We ran DFT (PBEsol) on Sr2Cu(PO4)2 [C2/m] and found that its W (frontier d-orbital bandwidth) is 0.65 eV, its largest hopping integral in the frontier d bands is 0.137 eV and its spread in frontier d-orbital energies εd is 0.00 eV. We ran DFT (r2SCAN) on Li7CuF9 [P1] (bands: r2scan) and found that its W (frontier d-orbital bandwidth) is 0.07 eV, its largest hopping integral in the frontier d bands is 0.008 eV and its spread in frontier d-orbital energies εd is 0.00 eV.